Simulation summary

DyMn2O5 (Pbam) by r2SCAN+U (remark: 4f levels left out) -> calculated band gap 1.76 eV; vs experiment: optical gap = 1.78 eV (polycrystal, 298 K, onset of optical conductivity, infrared reflectivity)
ordered W0.75Mo0.25Se2 (P-6m2) by HSE06 hybrid DFT -> calculated band gap 1.43 eV
perovskite CaCrO3 by HSE06 hybrid DFT -> calculated band gap 2.12 eV
Na2MgSiO4 (Pc) by r2SCAN meta-GGA -> calculated band gap 4.59 eV
AgAlSnTe4 (I-4) by HSE06 hybrid DFT -> calculated band gap 1.21 eV
LiMoS2 (P-1) by HSE06 hybrid DFT -> calculated band gap 1.63 eV
K2Zn3SnP4 (Cm) by r2SCAN+rVV10 -> calculated band gap 0.45 eV
TcGa31Sb8As24 (R3m) by r2SCAN+rVV10 -> calculated band gap 0.45 eV
Heusler Fe2MnAl (Fm-3m), non-spin-polarized by r2SCAN meta-GGA -> calculated band gap 0.00 eV
RbSn3As3 (Pnma) by HSE06 hybrid DFT -> calculated band gap 1.37 eV
ZnBe3Te4 (I-42m) by HSE06 hybrid DFT -> calculated band gap 2.75 eV
Rb2NaInBr6 (Fm-3m) by r2SCAN+rVV10 -> calculated band gap 2.50 eV
ordered MgSe0.5S0.5 (P-4m2) by HSEsol -> calculated band gap 3.74 eV
CdInAsTe (R3m) by HSE06 hybrid DFT -> calculated band gap 0.37 eV
Sm2CuS (Cmcm) by HSE06 hybrid DFT (remark: 4f levels left out) -> calculated band gap 0.00 eV
SrNb2O4 (Pbcm), start: HSE06 by G₀W₀@HSE06 with spin-orbit coupling -> calculated band gap 2.09 eV